r2SCAN gives NiCoSi2(001) in P21, #4 (8.8-Å-thick slab) (remark: doubtful: it includes the strain energy of another functional's geometry) a surface energy γ of 1.38 J m-2.
LDA gives the (100) surface of In2GaSb3 in I-4m2 (6.8 Å film) a WF of 4.64 eV.